DFT results

Be2NaRbF6 (C2/c, monoclinic) was studied in DFT-PBEsol, where its density equals 3.05 g/cm³. CrAg2F6 (C2/m, monoclinic) was studied in r²SCAN+U, where its capacity on filling it with Li equals 69 mAh/g and its mean voltage of filling it with Li equals 4.72 V. FeSi (Pm-3m) was studied in derived from the RPA on formation and cohesion (on PBEsol's orbitals), where its heat of formation per weight by the RPA equals 0.649 kJ/g. Within an optimally tuned hybrid (PBE-based), Li3PO2F4 (Ama2, orthorhombic) is found to have a calculated excess of the least direct gap over the band gap, by the optimally tuned hybrid of 0.08 eV, a tuned share of exact exchange at short range of 41.6 % and a spread of the Wannier function that it's tuned on of 1.19 Å².